Calculated properties

ωB97M-V//r2SCAN+rVV10 run on bare a-HfO2, etch step CF4(g) → CF3 (on 1 O) + F (on 1 Hf) (CF4 breaking its C-F bond), 1.19 nm² cell (remark: not checked against measurements; one patch of a glass that a learned potential made) finished: adsorption energy before reaction (negative if bound) = -0.48 eV, reaction energy (from the separated reactants to the product) = -2.15 eV
optB88-vdW//rev-vdW-DF2 run on SiHI* → SiI* + H* on the Si-terminated tetragonal WSi2(112) surface (remark: the same calculation in rev-vdW-DF2 missed its lab check; the barrier may be too low, as DFT didn't follow the whole path) finished: activation barrier from the adsorbed reactant = 0.61 eV
r2SCAN-D4//ωB97X-D3(BJ) run on the gas-phase ion-pair formation e⁻ + AlMe3(NMe3) → AlMe2(NMe3)⁺ + CH3⁻ + e⁻ (remark: not checked against measurements) finished: thermochemical threshold energy at 0 K = 8.28 eV
LAK on r2SCAN geometries run on a-InGaZnO4, O atom (bonded to 1 In and 3 Zn; 3.26 Å from the defect) at interstitial H (charge +1; as a hydroxyl; nearest metals Ga at 2.4 Å, Zn at 2.5 Å, Zn at 2.7 Å, Zn at 2.8 Å and Ga at 3.0 Å) (remark: such values missed their lab check; a learned potential made the glass) finished: quadrupole coupling C_Q of ¹⁷O = 1.64 MHz
r2SCAN + SOC + Boltzmann transport with a constant mean free path run on Ca1 In4 Rh1 in Pmma, No. 51, r2SCAN structure, axes b < c < a (remark: the same calculation in r2SCAN missed its lab check) finished: ordinary weak-field Hall coefficient at 295 K (negative if electron-like) (field along a) = 7.15 ×10⁻¹⁰ m³/C, ordinary weak-field Hall coefficient at 295 K (negative if electron-like) (field along b) = 3.71 ×10⁻¹⁰ m³/C, ordinary weak-field Hall coefficient at 295 K (negative if electron-like) (field along c) = 10.1 ×10⁻¹⁰ m³/C, ordinary weak-field Hall coefficient at 295 K (negative if electron-like) (averaged over directions) = 6.99 ×10⁻¹⁰ m³/C
ωB97M-V/SMD//B3LYP-D4 with no outer waters run on solute C5H5N in liquid H2O, singlet; ligand, in any protonation state: pyridine finished: HOMO energy = -9.622 eV, LUMO energy (may be a diffuse state) = 1.202 eV, continuum solvation energy = -19.4 kJ/mol, dipole moment = 3.32 D
r2SCAN+rVV10 run on SiC (4H polytype, (0001) surface, one OH bound to each top Si), reaction O-H* + HfCl4 → O-HfCl3* + HCl, 0.98 nm² cell (remark: on the hexagonally stacked one of this polytype's two terraces) finished: length of the new Hf-O bond in the product = 1.97 Å
rev-vdW-DF2 run on 5-layer stack of GaS in AbbA CaaC AbbA CaaC AbbA stacking, sites lettered from the bottom, anions in capitals (remark: not checked against measurements) finished: mean electrostatic potential at layer 2's atoms minus layer 1's (from the bottom) = 22.7 mV, mean electrostatic potential at layer 3's atoms minus layer 2's (from the bottom) = -16.1 mV, mean electrostatic potential at layer 4's atoms minus layer 3's (from the bottom) = 16.1 mV, mean electrostatic potential at layer 5's atoms minus layer 4's (from the bottom) = -22.7 mV
r2SCAN+rVV10//rev-vdW-DF2 run on the reaction Ti(NH2)Cl3* → Ti(NH)Cl3* + H* on N/Ti-terminated TiN(100) (remark: this method puts whole depositions too far uphill) finished: reaction energy (each species adsorbed separately) = 0.72 eV
ωB97X-D3(BJ) run on gas-phase protolysis IrCp(CO)2 + N2H4 → Ir(NH2NH)(CO)2 + CpH finished: Ir-N distance (new bond in the first product) = 2.03 Å, Ir-N Mayer bond order (new bond in the first product) = 1.27, Hirshfeld charge on the Ir in the first product = 0.01 e, H-C distance (new bond in the second product) = 1.11 Å, H-C Mayer bond order (new bond in the second product) = 0.92
HSE06-D3(BJ)//r2SCAN+rVV10 run on GaSb(110) clean surface, reaction P (adatom) + Sb (top layer) → P (top layer) + Sb (adatom) (an adatom's exchange into the top layer), 1.58 nm² cell (remark: not checked against measurements; a lower path may exist) finished: activation barrier = 0.50 eV, reverse barrier = 0.68 eV
TASK on r2SCAN+rVV10 geometries run on 2H-MoSe2:Ta (P63/mmc, 12.5% Mo-site substitution, [Ta] = 2.0×10²¹ cm⁻³), bulk layered crystal, periodic array of neutral dopants, at the undoped r2SCAN+rVV10 lattice, no spin-orbit coupling (remark: not checked against measurements; the sampled k-points may miss some valleys) finished: Fermi level below the valence band edge (undoped host with as many holes in jellium) = 0.479 eV